Computed values

We ran optB88-vdW on a neutral copper monovacancy in CuAl3 in P-3m1, #164 (36 atoms per supercell) and found that its density of electronic states g(E) within roughly 0.4 eV on either side of the Fermi level is 0.350 states/eV per atom. When a neutral germanium monovacancy (site 2 of 5) in Ge5Si7 in R3, #146 (supercell of 24 atoms, under silicon-rich conditions) is calculated with PET-OMat-S (machine-learned potential), the E_form is 3.33 eV. When La2NiSnO6 in P2_1/c, #14 is calculated with GGA-PBE, the magnetization M is 0.20 Bohr magnetons per atom. We ran GGA-PBEsol on a neutral tin monovacancy in half-Heusler MgAuSn in F-43m, #216 (vs. pure elements, 24 atoms/cell) and found that its E_form is 1.94 eV. We ran GGA-PBE on zinc-blende SiGe (110) in F-43m, #216 (7.9 Å thick hydrogen-passivated film) and found that its IP is 4.66 eV. We ran GGA-PBEsol on the (010) surface of Zr3TiN2 in Amm2 (15.4 Å film) and found that its calculated energy gap is 0.00 eV. We ran GGA-PBEsol on Co3RuSi8 in Pm-3m and found that its a is 5.406 angstrom, its ρ_calc is 5.283 g/cc, its ⟨dNN⟩ is 2.326 angstrom and its average distance from Ru to its 8 nearest neighbors is 2.413 angstrom. We ran GGA-PBE on gallium incorporated on the silicon sublattice (next to 1 Co, 3 Ni, 3 Si and 3 W) in WCo2Ni2Si7 in R3m, #160 (14.3% Ga doping) and found that its density of electronic states g(E) within roughly 0.4 eV on either side of the Fermi level is 0.270 states/eV per atom.